First-principles data

r2SCAN+rVV10 predicts that the reaction Si-CH3 + HCl → Si-Cl + CH4 of one molecule with one Si-CH3 bond in low-k organosilicate glass (SiCOH) with a 1:3 CH3:Si ratio (Si30C10O55H30 supercell) (at one 1.84 Å bond picked as typical, with the attacked Si bonded to 3 O and 1 C, and the leaving C to 3 H and 1 Si at angles of 107°, 113° and 114° to the bond) (remark: this method missed its lab check on reaction energies; the glass is a bond-switching model) has a G(products) − G(reactants) at 25 °C with the by-product in the gas phase and each gas at 1 bar of -0.93 eV, a G(products) − G(reactants) at 400 °C with the by-product in the gas phase and each gas at 1 bar of -0.90 eV and a G(products) − G(reactants) at 900 °C with the by-product in the gas phase and each gas at 1 bar of -0.84 eV.